compound, symmetry, case, functional, result
In2AsSb, P3m1, +2% biaxial strain in the (0001) plane, SevenNet-l3i5 (machine-learned potential), total energy per atom referenced to zero strain 5.750 meV/atom; average in-plane stress (tensile positive) 1.372 GPa
rutile molybdenum(IV) oxide, -, -, rSCAN, density of states N(E) averaged over approximately E_F ± 0.4 eV 0.361 states/eV per atom